At the DFT-r2SCAN level, K2PdSe2 (space group Immm) (remark: without LO-TO splitting) shows an ω_max(Γ) of 231 cm^-1.
At the DFT-HSE06 level, Ag4Al (space group Immm) (at 10 GPa) (remark: without LO-TO splitting) shows an ω_max(Γ) of 243 cm^-1.